| crystal | case | theory | remark | mean static electronic polarisability [Å³] |
|---|---|---|---|---|
| gaseous AsO2(OH) | name: hydroxodioxoarsenic | ωB97M-V without VV10//ωB97X-D3(BJ) | not checked against measurements | 5.68 |
| gaseous TaO2(OH) | name: hydroxodioxotantalum | ωB97M-V without VV10//ωB97X-D3(BJ) | not checked against measurements | 6.85 |
| gaseous SiEt2Cl | name: chlorodiethylsilicon | ωB97M-V without VV10//ωB97X-D3(BJ) | not checked against measurements | 14.2 |
| gaseous TaF5(C2H4) | name: (ethylene)pentafluorotantalum | ωB97M-V without VV10//ωB97X-D3(BJ) | not checked against measurements | 9.77 |
| gaseous W(CO)4(OH2) | name: aquatetracarbonyltungsten | ωB97M-V without VV10//ωB97X-D3(BJ) | not checked against measurements | 18.0 |
| gaseous W(NH2)2 | name: diamidotungsten | ωB97M-V without VV10//ωB97X-D3(BJ) | not checked against measurements; a ground state's spin is unsure | 10.6 |
| gaseous TiF4(PH3) | name: tetrafluoro(phosphine)titanium | ωB97M-V without VV10//ωB97X-D3(BJ) | not checked against measurements | 9.34 |
| gaseous SnCl(NH2) | name: amidochlorotin | ωB97M-V without VV10//ωB97X-D3(BJ) | not checked against measurements | 9.87 |
| gaseous Ir(MeCp)(C4H6) | name: (butadiene)(methylcyclopentadienyl)iridium | ωB97M-V without VV10//ωB97X-D3(BJ) | not checked against measurements | 21.3 |
| gaseous RuCl2Br | name: bromodichlororuthenium | ωB97M-V without VV10//ωB97X-D3(BJ) | not checked against measurements | 14.0 |
| gaseous Os(OH)4 | name: tetrahydroxoosmium | ωB97M-V without VV10//ωB97X-D3(BJ) | not checked against measurements; a ground state's spin is unsure | 9.47 |
| gaseous TiMe | name: methyltitanium | ωB97M-V without VV10//ωB97X-D3(BJ) | not checked against measurements | 17.0 |
| gaseous PbF2 | name: lead difluoride | ωB97M-V without VV10//ωB97X-D3(BJ) | not checked against measurements | 5.54 |
| gaseous TiI | name: titanium monoiodide | ωB97M-V without VV10//ωB97X-D3(BJ) | not checked against measurements | 18.4 |
| gaseous [ZnBr2]2 | name: zinc dibromide dimer | ωB97M-V without VV10//ωB97X-D3(BJ) | not checked against measurements | 20.0 |
| gaseous MoO2(acac)2 | name: bis(acetylacetonato)dioxomolybdenum | ωB97M-V without VV10//ωB97X-D3(BJ) | not checked against measurements | 27.4 |